Simulation summary

Within LDA, zirconium on the lutetium site in GeLuScTiO₆ in R3, No. 146 (1 of 4 replaced) is found to have a lattice constant a of 5.274 Å, a lattice constant c of 14.74 Å, a mean distance from the doped site to its 6 nearest neighbours of 2.126 Å and a change in volume per atom of -0.432 %.